Calculated properties

r2SCAN+rVV10 with HSE06 band edges run on Cmcm ZrSi2(010) on Fm-3m GeTe(100) (remark: this method failed a lab check: a barrier's change between two metals on one substrate) finished: n-type barrier height = 0.140 eV, p-type barrier height = 0.142 eV
r2SCAN+rVV10 with HSE06 band edges run on orthorhombic SrSnO3 (010)/double perovskite Ca3WO6 (001) finished: valence band offset of SrSnO3 with respect to Ca3WO6 = 0.137 eV, conduction band offset of SrSnO3 with respect to Ca3WO6 = -0.909 eV
DFT (r2SCAN) run on tetragonal vanadium tungsten boride VW4B3 in I4/mcm finished: ΔHf = -0.47 eV per atom
r2SCAN+rVV10 with HSE06 band edges run on cubic ZnAl2O4 (100)/tetragonal BaTiO3 (100) finished: valence band offset of ZnAl2O4 with respect to BaTiO3 = -1.94 eV, conduction band offset of ZnAl2O4 with respect to BaTiO3 = 0.812 eV
r2SCAN+rVV10 run on cubic ZrN (100) on hexagonal La (0001) finished: work of separation W_sep = 1.91 J m-2, shortest interfacial contact distance = 2.63 angstrom, contact potential across the interface = -1.13 eV
r2SCAN+rVV10 run on Cmcm BaZnOS(010) on P63mc ZnS(10-10) [4H polytype] finished: work of separation W_sep = 0.621 J m-2, shortest interfacial contact distance = 2.37 angstrom, interface dipole potential step ΔV = -0.950 eV
r2SCAN+rVV10 run on hexagonal Ru (0001) on cubic CaO (100) finished: shortest interfacial contact distance = 2.39 angstrom, interface dipole potential step ΔV = 2.91 eV
r2SCAN+rVV10 run on Fm-3m PbTe(100) on I4/mmm SrO2(001) finished: work of separation W_sep = 0.401 J m-2, shortest interfacial contact distance = 3.05 angstrom, interface dipole potential step ΔV = 0.322 eV
r2SCAN+rVV10 run on cubic GaAs (111)B on rhombohedral TlErS2 (0001) finished: work of separation W_sep = 0.319 J m-2, shortest interfacial contact distance = 2.54 angstrom, interface dipole potential step ΔV = 2.08 eV
r2SCAN+rVV10 run on rutile-type IrO2 (100) on ReO3-type ScF3 (110) finished: shortest interfacial contact distance = 2.00 angstrom, interface dipole potential step ΔV = -1.38 eV
r2SCAN+rVV10 run on hexagonal Pt2Ge (10-10) on cubic ZnS (110) finished: shortest interfacial contact distance = 2.31 angstrom, interface dipole potential step ΔV = -0.152 eV
DFT (r2SCAN) run on rhombohedral TaAl intermetallic in R-3m finished: D_calc = 10.64 g/cm³, signed distance to the hull of all other phases (positive above) = 37 meV atom⁻¹, cohesive energy (E_coh) = 6.07 eV per atom, total density of states (TDOS) at EF = 0.64 per eV per atom